Calculated properties

Mg2Si [P4/nmm], neutral Mg-on-Si antisite (Mg_Si), 24-atom supercell, Mg-rich conditions | hybrid DFT (HSE06) (remark: doubtful: it includes the strain energy of another functional's geometry) | formation enthalpy 1.2 eV
AlAgAu14 [P4/mmm], neutral Al-on-Au antisite (Al_Au) (site 3 of 5), relative to the pure elements, supercell of 32 atoms | DFT-PBEsol | formation enthalpy -0.9 eV
Sn2GeS2Se4 [P3m1], neutral interstitial H (H_i), relative to the pure elements, supercell of 36 atoms | rVV10 | formation enthalpy -0.4 eV
PdPtMg2 [Cmmm], neutral vacancy on the Mg sublattice (V_Mg), relative to the pure elements, supercell of 32 atoms | WC (remark: doubtful: it includes the strain energy of another functional's geometry) | formation enthalpy 2.8 eV
Sc2Se3 [P-31c], neutral vacancy on the Sc sublattice (V_Sc) (site 2 of 3), 40-atom supercell, Se-rich conditions | MACE-MPA-0 (machine-learned potential) | formation enthalpy 1.4 eV
Ca3Sr3As4P2 [P-62m], neutral Ca-on-Sr antisite (Ca_Sr), relative to the pure elements, supercell of 36 atoms | PET-OMat-S (machine-learned potential) | formation enthalpy 0.0 eV
Pd12Sc3Sb [P4/mmm], neutral Pd-on-Sc antisite (Pd_Sc) (site 2 of 2), relative to the pure elements, supercell of 32 atoms | SG4 (remark: doubtful: it includes the strain energy of another functional's geometry) | formation enthalpy 3.5 eV
Tl2SeBr6 [I4/m], neutral vacancy on the Se sublattice (V_Se), relative to the pure elements, supercell of 36 atoms | DFT (LDA) (remark: doubtful: it includes the strain energy of another functional's geometry) | formation enthalpy 2.5 eV
Zr2NiSi3 [Fmmm], neutral Zr vacancy (next to 2 Ni and 10 Si), 24-atom cell, from the pure elements | BLYP (remark: doubtful: it includes the strain energy of another functional's geometry) | formation enthalpy 2.5 eV
Y3Mn2Ge7 [P2/m], neutral Mn vacancy, 24-atom cell, from the pure elements | DFT (r2SCAN) | formation enthalpy -0.9 eV
MoW2Se2Te4 [P3m1], neutral vacancy on the Te sublattice (V_Te) (site 1 of 4), relative to the pure elements, supercell of 36 atoms | PET-OMAD-S (machine-learned potential) (remark: doubtful: it includes the strain energy of another functional's geometry) | formation enthalpy 2.7 eV
La5InTe4 [I4/m], neutral In interstitial, 30-atom cell, from the pure elements | optB88-vdW | formation enthalpy 2.8 eV
In9GaSn2 [P4/mmm], neutral Sn-on-In antisite (site 2 of 4), 24-atom cell, from the pure elements | DFT-PBEsol | formation enthalpy -0.1 eV
NbZr4CN4 [R3m], neutral vacancy on the N sublattice (V_N) (site 1 of 4), relative to the pure elements, supercell of 30 atoms | DFT (r2SCAN) | formation enthalpy 3.4 eV
AlIn3NP3 [R3m], neutral vacancy on the Al sublattice (V_Al) (site 2 of 2), relative to the pure elements, supercell of 48 atoms | PET-OMat-S+D3(BJ) (machine-learned potential) | formation enthalpy 2.7 eV
AlWNbC [P-3m1], neutral vacancy on the C sublattice (V_C) (next to 6 W), relative to the pure elements, supercell of 32 atoms | optB88-vdW (remark: doubtful: it includes the strain energy of another functional's geometry) | formation enthalpy -0.3 eV